{"formula": "the reaction Mo(C2H4)F5* → MoF5* + C2H4* on Mo(110)", "xc": "optB88-vdW//rev-vdW-DF2", "remark": "this method puts whole depositions too far uphill", "reaction energy with each species adsorbed separately [eV]": -1.34}
{"formula": "bare Ru(0001)", "case": "reaction C2H5O* + H2O → EtOH + OH* at a full inhibitor layer of ethanol (bound by EtOH → C2H5O* + ½ H2; 5.7 per nm²), 1.57 nm² cell", "xc": "RPBE//r2SCAN+rVV10", "remark": "r2SCAN+rVV10 missed its lab check on layers' densities and losses", "ΔE, separated reactants → adsorbed products [eV]": 0.37, "ΔE_rxn (separated reactants → separated products) [eV]": -0.51, "desorption energy E_des of the gas-phase product [eV]": -0.87}